Compound; Functional; Remark; Hole barrier [eV]
crystalline Ru on amorphous HfO2 with 2 O/nm² between them; r²SCAN with HSE06 band edges; "a learned potential made the glass; doubtful"; 3.257
amorphous Al2O3 with a MnSb metal gate; r²SCAN with HSE06 band edges; "a learned potential made the glass; doubtful"; 3.558
amorphous Sr0.7Nb0.3O1.45 on a GaN substrate; r²SCAN with hybrid band edges; a learned potential made the glass; 0.902
crystalline IrRu on amorphous HfO2 with 7 O/nm² between them; r²SCAN with HSE06 band edges; "a learned potential made the glass; doubtful"; 2.10